First-principles data

According to PET-OMAD-S (machine-learned potential), In2AlP2As (I-4m2) (pressurized to 3 GPa) has a directionally averaged lattice thermal conductivity κL at 300 K of 15.03 W m-1 K-1, a lattice thermal conductivity κ⊥ (normal to c) at 300 K of 17.39 W m-1 K-1 and a mean κ_lat of the monoisotopic crystal at T = 300 K of 15.05 W m-1 K-1.

According to r2SCAN+D3(BJ), silicon tetrafluoride (SiF4) (I-43m) (pressurized to 6 GPa) has a lowest zone-centre optic mode frequency (negative when imaginary) of 214.0 cm^-1.

According to PET-OMAD-S (machine-learned potential), B4PBiSb2 (R3m) has an E_form of 0.40 eV/atom.

At the r2SCAN+D3(BJ) level, HfTi2Te6 (P-31m) (remark: without LO-TO splitting) shows a highest optical phonon frequency at Γ of 251 cm^-1.